We ran PBEsol ΔSCF on r2SCAN+rVV10 geometries on a C atom (in a molecule with no bond to the surface; bonded to 2 O and C) of intact adsorbed CF3COOH on hydroxylated α-cristobalite SiO<sub>2</sub>(101) (single silanols, 4.9 OH/nm²) (θ = 0.61 nm⁻²) (remark: not checked against measurements; less sure, as electrons probably drifted into a level that the hole pulls down) and found that its C 1s core-level shift (CLS) from the line of C with bonds to 2 O and to C in gas-phase CF<sub>3</sub>COOH is -0.60 eV.